With PW91, we obtain for AsKMg (space group #129) (+1.5% (100) biaxial strain) a strain-induced change in total energy of 2.341 meV atom⁻¹ and an average of the two in-plane principal stresses (tension taken as positive) of 0.887 GPa.

Calculations on ordered Hf0.25Zr0.75Se2 (space group #164) (+1% (0001) biaxial strain) with GFN1-xTB (tight binding) (remark: doubtful: it relaxed to a cell whose proportions differ from the given one's by over 8%) yield a strain-induced change in total energy of 1.492 meV atom⁻¹ and an average of the two in-plane principal stresses (tension taken as positive) of 0.932 GPa.

With SCAN, we obtain for bct Sn (space group #139) (-2.4% uniaxial strain parallel to [100]) (remark: doubtful) a strain-induced change in total energy of 2.150 meV atom⁻¹.

Calculations on ordered Mg0.5Zn0.5F2 (space group #65) (-2.25% (001) biaxial strain) with PBE+D4 yield a strain-induced change in total energy of 4.918 meV atom⁻¹ and an average of the two in-plane principal stresses (tension taken as positive) of -3.657 GPa.

With PET-OMat-S (machine-learned potential), we obtain for delta-Pd2Al3 (space group P-3m1) (+3% biaxial strain in the (11-20) plane, other dimensions held) a strain-induced change in total energy of 24.86 meV atom⁻¹ and an average of the two in-plane principal stresses (tension taken as positive) of 7.598 GPa.

Calculations on Co2Pd3Si10 (space group #139) (-0.8% (001) biaxial strain) with MACE-MPA-0 (machine-learned potential) yield a strain-induced change in total energy of 0.555 meV atom⁻¹ and an average of the two in-plane principal stresses (tension taken as positive) of -0.746 GPa.

Calculations on GeRh (space group #62) (strained +1.2% in shear between [001] and [010]) with PET-OMAD-S (machine-learned potential) yield a strain-induced change in total energy of 0.387 meV atom⁻¹ and a shear stress of 0.771 GPa.

With PET-OMAD-S+D3(BJ) (machine-learned potential), we obtain for AsHfI (space group #156) (+1% (0001) biaxial strain) a strain-induced change in total energy of 1.701 meV atom⁻¹ and an average of the two in-plane principal stresses (tension taken as positive) of 1.048 GPa.